r2SCAN predicts that an O atom (bonded to 3 Ga; 3.26 Å from the defect) at interstitial H (charge -1; as H on metal; nearest metals Ga at 1.6 Å, Ga at 2.3 Å, Ga at 3.0 Å, Ga at 3.1 Å and Ga at 3.2 Å) in glassy Ga2O3 (remark: not checked against measurements; a learned potential made the glass; usually not the lowest form at this charge; without the cell's charged background, about 0.2 eV higher per unit of positive charge; with the core hole its sign may differ) has an O 1s BE shift (initial state only) vs. mean O BE of the defect-free film of 0.21 eV and a change in the atom's initial-state O 1s binding energy on introducing the defect of -0.02 eV. r2SCAN gives an O atom (bonded to 1 Ga and 3 Zn; 3.79 Å from the defect) at an O vacancy (charge +2; the missing O was bonded to 2 Ga and 2 Zn; nearest metals Zn at 2.1 Å, Ga at 2.5 Å, Ga at 2.6 Å, Ga at 2.6 Å and Zn at 2.7 Å) in amorphous gallium zinc oxide with an atomic Ga:Zn ratio of 1:2 (remark: not checked against measurements; a learned potential made the glass; without the cell's charged background, about 0.2 eV higher per unit of positive charge; with the core hole its sign may differ) an O 1s BE shift (initial state only) vs. mean O BE of the defect-free film of 0.35 eV and a change in the atom's initial-state O 1s binding energy on introducing the defect of 0.18 eV.